DFT results

Task: estimate the r2SCAN result for Pb2AlNbO6 (lead aluminum niobium oxide) in P4/mmm.
Answer: computed minimum direct band gap 1.208 eV

Q: What does revPBE give for rock-salt CaSe in Fm-3m?
A: The computed minimum direct band gap is 3.107 eV.
Experimentally, CaSe (Fm-3m) has a smallest direct gap of 4.9 eV (NaCl type, single crystal, 2 K, direct gap at X point).

Q: What does GW (G0W0 from PBE) give for BaH2 (barium hydride) in P6_3/mmc?
A: The computed minimum direct band gap is 4.182 eV.

Q: What does PBE give for ordered GeS0.25Se0.75 in Pm (-1% uniaxial strain along [010])?
A: The computed minimum direct band gap is 0.922 eV.